Hf(NEtMe)4 adsorbed on a free monolayer of MoS2, coverage 0.72 per nm², intact by ωB97M-V//r2SCAN+rVV10 (remark: not checked against measurements) -> adsorption energy (negative if bound) -1.03 eV
gas-phase dissociative electron attachment e⁻ + IrCp(N2) → IrCp⁻ + N2 by B2GP-PLYP-D3(BJ)//ωB97X-D3(BJ) (remark: not checked against measurements) -> thermochemical reaction threshold ΔE(0 K) 0.50 eV
amorphous SiO2 film surface with an areal OH density of 4.1/nm², reaction O-H* + InCp → O-In* + CpH (InCp = (cyclopentadienyl)indium) at a full inhibitor layer of (dimethylamino)trimethylsilane (bound by SiMe3(NMe2) + H* → SiC3H9* + C2H7N; 2.8 per nm²), less one molecule per cell,, 1.45 nm² of surface per supercell by r2SCAN+rVV10 (remark: one patch of a glass that a learned potential made; the slab has a lower form) -> q_Bader of the reacting O atom at the transition state -1.48 e, q_Bader of the reacting H atom at the transition state 0.45 e, q_Bader of the reacting In atom at the transition state 0.73 e, q_Bader of the reacting C atom at the transition state -0.20 e
β-Si3N4(0001) with 6.0 × 10¹⁴ cm⁻² OH and 6.0 × 10¹⁴ cm⁻² NH, reaction O-H* + hexyne → O-(hexyne·H)* (hexyne = 3-hexyne), 1.50 nm² of surface per supercell by HSE06-D3(BJ)//r2SCAN+rVV10 (remark: not checked against measurements; the slab has a lower form) -> adsorbed-product state energy with respect to the isolated reactants (with annealing of the surface) -1.54 eV
Ta((CH3)3CN)(N(CH3)2)2N adsorbed on N-terminated ε-TaN(10-11) by rev-vdW-DF2 -> d(Ta_ads–N_surf), shortest 2.20 angstrom, shortest Ta(adsorbate)–Ta(surface) bond length 3.09 angstrom, d(N_ads–Ta_surf), shortest 2.03 angstrom, longest C–C bond in the adsorbed species 1.54 angstrom, max. Ta-N bond length (adsorbate) 2.04 angstrom, max. C-N bond length (adsorbate) 1.49 angstrom
iridium (space group Fm-3m), free-standing (111) nanofilm (thickness 0.67 nm), 3 atomic layers thick, top surface covered by an ordered hydrogen overlayer at 7.8 atoms nm⁻² by PBEsol + non-self-consistent spin-orbit coupling on rescaled r2SCAN geometries -> DOS(EF) normalised by the number of atoms in the conductor 1.09 states/(eV atom)
gas-phase dissociation GaBr3(NHMe2)⁺ → GaBr3 + HNMe2⁺ by ωB97M-V//ωB97X-D3(BJ) (remark: not checked against measurements) -> dissociation energy at 0 K 0.44 eV
perovskite-type LaLuO3, equilibrium Pnma lattice, pseudocubic axes a, b, c from shortest to longest by r2SCAN+rVV10 -> lattice parameter along the a axis 4.150 angstrom, length of lattice vector b 4.151 angstrom, cell parameter along the c axis 4.151 angstrom, cell volume per formula unit 71.48 Å^3
SnO2 (P42/mnm) with Se on 2.08% of the O sites (1.1×10²¹ cm⁻³), periodic array of neutral dopants, at the undoped r2SCAN lattice, site symmetry m, no spin-orbit coupling by r²SCAN (remark: the same calculation in HSE06 missed its lab check; another form is close in energy, and other methods may prefer it; other states lie between the host-like edges) -> theoretical doping-induced change in the separation of the host-like conduction and valence band edges 0.210 eV
isolated slab with 6 metal-atom layers built from bulk ferroelectric Pca21 HfO2 in the (100) orientation, without surface passivation, polar axis along [001] by r2SCAN+rVV10 (remark: not checked against measurements) -> average bond length in cation layer 1 from the surface (averaged over both surfaces) 2.046 angstrom, average bond length in cation layer 2 from the surface (averaged over both surfaces) 2.108 angstrom, average bond length in cation layer 3 from the surface (averaged over both surfaces) 2.121 angstrom
gaseous RuH2(CO), name: carbonyldihydridoruthenium by B2GP-PLYP-D3(BJ)//ωB97X-D3(BJ) (remark: not checked against measurements) -> vertical ionization energy 8.71 eV, vertical EA 0.53 eV, adiabatic electron affinity EA_ad 1.06 eV, vertical detachment energy of the anion 2.56 eV
MgSiO3 (amorphous), reaction Si-O + H2O → Si-OH + H-O of one molecule with one Si-O bond, for one 1.6 Å Si–O bond chosen for a low-energy transition state, attacked Si bonded to 4 O, leaving O bonded to 1 Si and 3 Mg at 116°, 118° and 139° to that bond by transition-state theory on r2SCAN+rVV10 (remark: not checked against measurements; a learned potential made the glass; other bonds change too; may be several orders of magnitude too high; the search is unsure in glasses with a metal; includes the molecule's move from another atom, where it may react more easily; rough, as the saddle's unstable mode wasn't resolved; the attacked bond doesn't fully break; no tunnelling or back reaction) -> log₁₀ k (k in s⁻¹, from the reactant complex, 25 °C) -7.4
amorphous In-Zn mixed oxide with a molar In-to-Zn ratio of 1:2, Zn atom (bonded to 4 O at 1.96 to 1.99 Å) (the higher in coupling of 2 such), melt-quench model no. 1, without defects by LAK on r2SCAN geometries (remark: such values missed their lab check; a learned potential made the glass) -> zinc-67 quadrupolar coupling C_Q 18.5 MHz
amorphous In-Ga mixed oxide with a molar In-to-Ga ratio of 3:1, In atom (bonded to 6 O; 3.90 Å from the defect) at interstitial H (charge +1; as a hydroxyl; nearest metals In at 2.6 Å, In at 2.7 Å, In at 2.8 Å, In at 2.9 Å and In at 3.0 Å) by r²SCAN (remark: not checked against measurements; a learned potential made the glass; includes a lasting rearrangement of the glass; without the cell's charged background, about 0.2 eV higher per unit of positive charge; with the core hole its sign may differ) -> initial-state contribution to the In 1s binding energy shift from the average over In atoms in the defect-free film 0.17 eV, initial-state In 1s core-level binding energy shift relative to the same atom in the defect-free structure 0.08 eV
ionizing collision of an electron with a free RuHF2 molecule producing RuHF + F⁺ + 2e by PBE0-D3(BJ)//ωB97X-D3(BJ) (remark: not checked against measurements; a ground state's spin is unsure) -> thermochemical reaction threshold ΔE(0 K) 22.19 eV
the gas-phase dissociative electron attachment e⁻ + HfCp(NH2)2 → HfCp(NH2)⁻ + NH2 by B2GP-PLYP-D3(BJ)//ωB97X-D3(BJ) (remark: not checked against measurements; spin-contaminated) -> thermochemical reaction threshold ΔE(0 K) 4.19 eV
amorphous oxide with a metal composition of In:Ga:Zn = 4:2:3, 16 Ga atoms, melt-quench model no. 5, without defects by LAK on r2SCAN geometries (remark: such values missed their lab check; a learned potential made the glass) -> overall mean magnitude of the ⁷¹Ga NMR quadrupolar coupling C_Q 14.5 MHz, mean absolute value of C_Q (eQV_zz/h) for ⁷¹Ga in the 13 GaO4 units 15.8 MHz, mean absolute value of C_Q (eQV_zz/h) for ⁷¹Ga in the 3 GaO5 units 9.10 MHz
orthorhombic Pca2_1 Hf0.5Zr0.5O2 with La and Y on 3.12% and 3.12% of the cation sites and compensating V_O on 1.56% of the O sites, unstressed, one Hf15Zr15LaYO63 special quasi-random structure, single-domain, long axis labelled 1, positive 3 along the polarization relative to the fluorite parent phase by r2SCAN+rVV10 (remark: not checked against measurements) -> 33 component of the piezoelectric stress tensor e -1.58 C/m², 31 component of the piezoelectric stress tensor e -1.42 C/m², 32 component of the piezoelectric stress tensor e -1.75 C/m², 15 component of the piezoelectric stress tensor e -0.21 C/m², 24 component of the piezoelectric stress tensor e 0.63 C/m²
wurtzite AlN doped with 8.33% Ga on the cation sites, no applied stress, one quasirandom Al44Ga4N48 supercell, lowest-energy route found for polarity inversion of 48 f.u., path unconstrained by r2SCAN+rVV10 (remark: not checked against measurements) -> polarization switching barrier 94.5 meV per formula unit
(2×2)-O/Ru(0001) (0.25 ML, hcp hollow), Al atom (bonded to 2 C and Cl, and to O of the surface) of intact adsorbed AlMe2Cl, adsorbed at a surface density of 0.99 × 10¹⁴ per cm² by PBEsol ΔSCF on r2SCAN+rVV10 geometries (remark: its lab check passed, but had no case like this; its calibration, in a metal, may not carry over) -> BE(Al 2p3/2) relative to the Fermi edge with single-line experimental calibration 72.76 eV
diamond cubic elemental silicon, O-Au pair (O_i–Au_Si), Cs geometry, charge q = +1 by HSE06 at r2SCAN's lattice -> average O–Si bond length (2 bonds of the defect O, 64-site supercell, single k-point) 1.630 angstrom
clean anatase TiO2(101) surface, ordered monolayer of the thiol C6H6S (R-SH → RS* + H*, R = phenyl, H* on a surface anion), 3.45 molecules/nm², 2 per cell by rev-vdW-DF2 -> mean number of adsorbate–substrate bonds 1 per molecule, average adsorbate–substrate bond length d(S–Ti) 2.42 angstrom
amorphous oxide with a metal composition of In:Ga:Zn = 1:1:2, Ga atom (bonded to 4 O; 2.82 Å from the defect) at interstitial H (charge -1; as H on metal; nearest metals Zn at 1.6 Å, Zn at 1.9 Å, Zn at 2.6 Å, Ga at 2.8 Å and Zn at 3.2 Å) by LAK on r2SCAN geometries (remark: such values missed their lab check; a learned potential made the glass; usually not the lowest form at this charge) -> quadrupole interaction constant C_Q of the ⁷¹Ga nucleus 16.9 MHz
am-Al2O3 with a surface OH concentration of 7.2 per nm², N atom (in NH2; bonded to 2 H, and to O of the surface; accepting an H bond from O) of reacted NH (turned into NH2 (with H from the slab, on O)), adsorbed at a surface density of 0.90 × 10¹⁴ per cm² by r2SCAN on r2SCAN+rVV10 geometries (remark: one small patch, and a learned potential made the glass; the surface is metastable, as it has a lower form; other products may be lower) -> Bader atomic charge q(N) in the electronic ground state -0.67 e, Q_Bader of N (final state, incl. core-hole charge) -0.77 e, number of electrons gained by the adsorbate on core-hole formation from Bader analysis, which overestimates the charge transfer 0.53